Simulation summary

Crystal & Space group & System & Method & Remark & Result \\
\hline
trigonal ordered Sc$_{0.5}$Al$_{0.5}$N & P3m1 & at 7.5 GPa & PET-OMat-S (machine-learned potential) & - & mean lattice thermal conductivity at 300 K 66.64 W/(m K); lattice thermal conductivity across the c axis at 300 K 69.75 W/(m K); lattice thermal conductivity along the c axis at 300 K 60.40 W/(m K); mean lattice thermal conductivity at 300 K with a single isotope of each element 66.67 W/(m K) \\
tetragonal LiMgLaPd$_{2}$ & I$\bar{4}$m2 & - & vdW-DF-cx & - & computed band gap 0.00 eV \\
monoclinic Ti$_{4}$MoWAl$_{6}$ & C2/m & - & r2SCAN & - & shortest distance from W to its first shell of neighbours 2.691 Å; longest distance from W to its first shell of neighbours 2.919 Å \\
cubic ZrTa$_{3}$C$_{4}$ & Pm$\bar{3}$m & - & r2SCAN & - & density of states within about 0.2 eV of the Fermi level 0.277 states/eV per atom \\
tetragonal Ba$_{2}$LuO$_{3}$Br & P4/nmm & - & r2SCAN & without LO-TO splitting & top optical phonon 586 cm⁻¹ \\
Zr3WSSe7 & Pm & on the lattice of Mo3WSSe7 & LDA & - & density of states within about 0.4 eV of the Fermi level 0.601 states/eV per atom \\
tetragonal LaZn$_{3}$Ga & I4mm & - & PET-OMat-S (machine-learned potential) & - & volume 19.9 Å³ per atom \\
cubic CaPd$_{7}$ & Fm$\bar{3}$m & - & LDA & - & energy of formation -0.29 eV per atom \\